{"compound": "Si–N bond cleavage in SiF₃-NHBH₂ (a cluster model of SiBN) by HF together with H₃O⁺ in aqueous solution", "system": "extra explicit H2O: 3, etchant: 1 mol/L, preassociated, mechanism: associative", "method": "ωB97M-V/SMD//B3LYP-D4", "remark": "this method missed its lab check; ωB97M-V's Si-N barriers are far below those from measured etch rates", "ΔG‡ component at 25 °C from the electronic energy in vacuum [kJ/mol]": 29.5, "continuum solvation contribution to the Gibbs energy of activation at 25 °C [kJ/mol]": -41.0, "zero-point correction to the Gibbs free energy barrier at 25 °C [kJ/mol]": 12.3, "thermal enthalpy contribution to ΔG‡ at 25 °C [kJ/mol]": -1.1, "contribution of the entropy of activation to ΔG‡ at 25 °C (−TΔS‡) [kJ/mol]": 56.9}
{"compound": "interstitial Y atom in amorphous hydrogenated silicon carbonitride, a-SiCN:H, containing 21 at.% H", "system": "total charge +2, EF halfway between the band edges, sample mean over cells with the metal at each cell's lowest-energy site", "method": "r2SCAN", "remark": "not checked against measurements; the glass is a bond-switching model; the guest binds to a flaw of the glass in some cells; the glass settled further in some cells; charge or spin leaves the guest in some cells", "incorporation energy with respect to bulk Y [eV]": -1.40, "insertion energy relative to an isolated Y atom [eV]": -5.51}
{"compound": "GaP (F-43m) with Zn on 6.25% of the Ga sites (1.5×10²¹ cm⁻³)", "system": "periodic array of neutral dopants, at the undoped r2SCAN lattice, no spin-orbit coupling", "method": "r2SCAN", "remark": "the same calculation in HSE06 missed its lab check", "optical mass m_opt of the pristine host in the rigid-band approximation (RBA) at equivalent hole doping [m₀]": 0.483, "rigid-band unscreened plasma energy of the pristine host at equal hole density [eV]": 2.10}
{"compound": "cubic HfN", "space_group": "#225", "system": "Ta dopant at an Hf lattice site, cation-plane coherent TB on (111),", "method": "RPBE on r2SCAN geometries", "remark": "not checked against measurements; the reference site may not be converged", "segregation energy at the site closest to the fault plane (negative = bound) [eV]": -0.089}
{"compound": "diamond-cubic Ge", "system": "substitutional Pd, total spin moment of 1 μB in the -1 charge state and 0 μB in the -2 charge state", "method": "HISS + one-dimensional multiphonon theory with HSE06 coupling", "remark": "the spin is unsure; the carrier changes its orbital on the way; from an extrapolated curve; other routes probably dominate; such values missed their lab check badly, and real capture can be far faster", "σp (direct multiphonon, 300 K, q = -2) [cm²]": 3.7e-22}
{"compound": "SiHCl₂ adsorbed on the Si-terminated (111) face of CoSi₂ after preadsorption of 3.6 CO species per nm²", "system": "slab area 1.12 × 10⁻¹⁴ cm² per cell", "method": "rev-vdW-DF2", "closest Si(ads)–Co(surf) contact [Å]": 2.28, "shortest Si-Si bond length at the adsorbate/surface interface [Å]": 2.83, "longest intra-adsorbate Cl-Si bond length [Å]": 2.13, "d_Si–H of the adsorbed species [Å]": 1.50}
{"compound": "BN", "space_group": "F-43m", "system": "Be on B's site next to C on N's site, charge -1, spin 1/2, about C3v symmetry, nucleus: B with 4 N at 1.56 to 1.57 Å, 2.85 Å from the atom with the most spin, mean of 3 alike", "method": "HSE06", "remark": "in a test radical the isotropic part was over 25% off the all-electron value", "isotropic ¹¹B hyperfine coupling constant [MHz]": -1.65, "¹¹B anisotropic hyperfine constant b (A∥ = a + 2b) [MHz]": 0.83}
{"compound": "the aqueous cleavage of the Si-Br bond of Si(SiH3)3-Br (a cluster model of silicon after a halogen's etch) by HO2⁻ (keeping its O-O bond)", "system": "3 further explicit waters, etchant at 1 mol/L, associative path", "method": "LC-ωPBE-D3(BJ)/SMD//B3LYP-D4", "remark": "this method missed its lab check; no saddle was found, so a constrained structure stands in for it", "activation free energy from the separated reactants to the first transition state (Si–O bond formation) at 25 °C [kJ/mol]": 21.1, "Gibbs energy of the Si–Br cleavage transition state (TS2) at 25 °C measured from the reactants at infinite separation [kJ/mol]": -56.2}
{"compound": "second intermediate minimum on the reaction path for Si–N bond rupture by H2O with NH₃ assistance in the water-solvated SiN_x model cluster Si(NH₂)(OH)₂-NH₂", "system": "3 further explicit waters, etchant at 1 mol/L, associative path; at this point: adduct", "method": "B3LYP-D4/C-PCM", "d(Si–N) for the bond to the leaving group [Å]": 2.025}
{"compound": "formation of W(HCOO)(OH)Cl₄ from WOCl₄ and HCOOH via gas-phase addition", "method": "transition-state theory with Eckart tunneling on ωB97M-V//ωB97X-D3(BJ)", "remark": "not checked against measurements; may be far slower at low pressure", "log10 of the per-collision reaction probability at 100 °C in the high-pressure limit": -12.6, "log10 of the per-collision reaction probability at 200 °C in the high-pressure limit": -10.9, "log10 of the per-collision reaction probability at 300 °C in the high-pressure limit": -9.9, "log10 of the per-collision reaction probability at 400 °C in the high-pressure limit": -9.1}
{"compound": "Si(110) surface with all other surface sites capped by H", "system": "reaction GeCl4(g) → GeCl3* + Cl* (dissociative adsorption) at two top atoms that face each other across a trough (bare Si and bare Si), slab model with a 1.25 nm² lateral cell", "method": "HSE06-D3(BJ)//r2SCAN+rVV10", "remark": "not checked against measurements", "E_ads before reaction (negative = bound) [eV]": -0.51, "energy of the product relative to the separated reactants [eV]": -3.16}
{"compound": "monoclinic (P21/c) Hf0.5Zr0.5O2 with Ho on 18.8% of the cation sites and compensating vacancies on 4.69% of the O sites", "system": "stress-free, one quasi-random Hf13Zr13Ho6O61 cell", "method": "r2SCAN", "remark": "not checked against measurements", "tr(ε∞)/3": 4.50}